Simulation summary

compound, symmetry, case, theory, minimum optical phonon frequency ω_min at the Γ point (imaginary modes negative) [cm^-1]
In2Ga2PAs3, "Pmm2, orthorhombic", -, DFT (LDA), 49.81
Cu2HgGeTe2SSe, Cm, -1.2% uniaxial strain along [001], PET-MAD-S 1.6 (machine-learned potential), 24.61
Cd2MnI5Cl, "Cm, monoclinic", +1.5% strain applied along the [100] axis, rVV10, 31.24
In4Sb3P, Cm, +2% uniaxial strain along [001], DFT-PBEsol, 26.79